First-principles data

When a Ga atom (bonded to 5 O; 3.69 Å from the defect) at interstitial H (charge -1; as H on metal; nearest metals Ga at 1.5 Å, Ga at 2.6 Å, Ga at 2.7 Å, In at 2.8 Å and Ga at 3.1 Å) in amorphous In-Ga oxide (In:Ga = 1:5) is calculated with HSE06 on r2SCAN geometries (remark: such values missed their lab check; a learned potential made the glass; usually not the lowest form at this charge; includes a lasting rearrangement of the glass), the C_Q(⁷¹Ga) is -24.0 MHz.
We ran HSE06 on r2SCAN geometries on a Ga atom (bonded to 4 O; 2.43 Å from the defect) at an O vacancy with one H 3.8 Å away (charge -1; as H on metal; the missing O was bonded to 3 Ga; the metals nearest to the vacant site are Ga at 1.4 Å, In at 2.1 Å, Zn at 2.4 Å, Ga at 3.3 Å and Ga at 3.4 Å) in amorphous In-Ga-Zn oxide (In:Ga:Zn = 1:3:2) (remark: such values missed their lab check; a learned potential made the glass; metals trap two of the electrons, and in HSE06 such forms are almost never as stable as charge +1; the sign means little, as η is near 1) and found that its C_Q(⁷¹Ga) is 21.5 MHz.
When a Ga atom (bonded to 4 O at 1.84 to 1.87 Å) in In-Ga-O in the amorphous phase (In:Ga at. ratio 1:2) (defect-free, melt-quenched sample 5) is calculated with LAK on r2SCAN geometries (remark: such values missed their lab check; a learned potential made the glass), the C_Q(⁷¹Ga) is -18.3 MHz.
When a Ga atom (bonded to 5 O at 1.85 to 2.07 Å) in In-Ga-O in the amorphous phase (In:Ga at. ratio 1:1) (defect-free, melt-quenched sample 8) is calculated with r2SCAN with semicore states (remark: such values missed their lab check; a learned potential made the glass), the C_Q(⁷¹Ga) is -13.9 MHz.
We ran HSE06 on r2SCAN geometries on a Ga atom (with a share of the trapped electrons; neighbours O at 1.88, 1.89 and 2.01 Å; nearest metal Ga at 2.43 Å; 1.48 Å from the defect) at an O vacancy (charge 0; the missing O was bonded to 3 Ga; nearest metals Ga at 1.5 Å, Ga at 1.6 Å, Ga at 2.6 Å, Ga at 3.5 Å and Zn at 3.5 Å) in non-crystalline In–Ga–Zn oxide with [In]:[Ga]:[Zn] = 1:4:1 (remark: such values missed their lab check; a learned potential made the glass; the sign means little, as η is near 1) and found that its C_Q(⁷¹Ga) is 29.3 MHz and its η (EFG) is 0.98.
When a Ga atom (bonded to 5 O; 3.93 Å from the defect) (the higher in coupling of 2 such) at an O vacancy holding one H (charge +1; as H on metal; the missing O was bonded to 2 Ga and 1 Zn; nearest metals Ga at 1.7 Å, Ga at 1.7 Å, Zn at 2.6 Å, Ga at 3.5 Å and Zn at 3.5 Å) in non-crystalline In–Ga–Zn oxide with [In]:[Ga]:[Zn] = 2:3:1 is calculated with r2SCAN (remark: such values missed their lab check; a learned potential made the glass; includes a lasting rearrangement of the glass), the C_Q(⁷¹Ga) is -7.5 MHz and the η (EFG) is 0.80.
When a Ga atom (neighbours O at 1.79, 1.83, 1.89 and 1.93 Å; nearest metal Zn at 3.16 Å; 2.5 Å from the defect) at interstitial H (charge +1; as a hydroxyl; nearest metals Ga at 2.5 Å, Zn at 2.6 Å, In at 3.0 Å, Zn at 3.0 Å and Zn at 3.1 Å) in non-crystalline In–Ga–Zn oxide with [In]:[Ga]:[Zn] = 1:3:6 is calculated with r2SCAN (remark: such values missed their lab check; a learned potential made the glass), the C_Q(⁷¹Ga) is 17.1 MHz and the η (EFG) is 0.59.
When a Ga atom (bonded to 5 O; 2.48 Å from the defect) at interstitial H (charge -1; as a hydroxyl; nearest metals Ga at 2.5 Å, Ga at 2.5 Å, Ga at 2.7 Å, Ga at 2.9 Å and Ga at 3.1 Å) in a-Ga$_{2}$O$_{3}$ is calculated with HSE06 on r2SCAN geometries (remark: such values missed their lab check; a learned potential made the glass; metals trap two of the electrons), the C_Q(⁷¹Ga) is -6.2 MHz.